Calculated properties

1. MoPt3 [Pm-3m]: DFT (PBE) highest magnetic moment on any atom 1.32 μ_B, μ_0M_s 0.35 T, magnitude of the spin polarization at the Fermi level 49 %, energy advantage of parallel spin alignment over the best alternative arrangement 32 meV per magnetic atom
2. MgNi5O6 [C2/m]: r2SCAN+U (remark: the magnetic order is undecided) highest magnetic moment on any atom 1.67 μ_B, μ_0M_s 0.21 T, energy advantage of parallel spin alignment over the best alternative arrangement -90 meV per magnetic atom